Calculated properties

cubic yttrium oxide, H–Zr complex (H_{i}–Zr_{Y}), charge 0, on the Y site with 6 O at 2.28 Å, atom: Y with 6 O at 2.23 to 2.43 Å and 1 H at 2.28 Å, 2.3 Å from the defect by r2SCAN ΔSCF (remark: such values missed their lab check, which had only other elements) → Y 3d core-level shift relative to the same site in the perfect crystal 0.05 eV, Y 3d core-level shift with respect to the site-averaged pristine bulk value 0.02 eV, initial-state contribution to the Y 3d core-level shift relative to the same site in the perfect crystal 0.12 eV, screening contribution to the Y 3d binding-energy shift with respect to the corresponding site in the pristine crystal -0.07 eV
indium zinc oxide (amorphous, 1 In per 3 Zn), O atom (bonded to 4 Zn; 3.46 Å from the defect) at interstitial H (charge -1; as a hydroxyl; nearest metals In at 2.5 Å, Zn at 2.5 Å, Zn at 2.6 Å, Zn at 2.6 Å and Zn at 2.7 Å) by DFT-r2SCAN (remark: such values missed their lab check; a learned potential made the glass; it may ionize in a larger cell; metals trap two of the electrons, and in HSE06 such forms are almost never as stable as charge +1; includes a lasting rearrangement of the glass) → ¹⁷O quadrupole coupling constant (C_Q) -1.73 MHz, quadrupolar asymmetry 0.73
subsurface interstitial H under the Mo(100) surface, 1.3 H atoms/nm², most stable site 2.15 to 4.3 Å deep by rev-vdW-DF2 → vibrational wavenumber of H in the frozen host (lowest of its three modes) 1015 cm⁻¹, middle of three vibrational eigenfrequencies with only the H atom free to move 1412 cm⁻¹, highest of three vibrational eigenfrequencies with only the H atom free to move 1594 cm⁻¹
α-cristobalite SiO2(101) with 4.9 single silanols per nm², reaction O-SiH2(SiH3)* + NH3 → O-SiH2(NH2)* + SiH4 (co-reactant's ligand exchange; following O-H* + Si3H8 → O-SiH2(SiH3)* + SiH4; the grafted Si is bonded to one O of the surface), 1.63 nm² cell by r2SCAN+rVV10 → Si–N interatomic distance for the new bond in the product structure 1.69 Å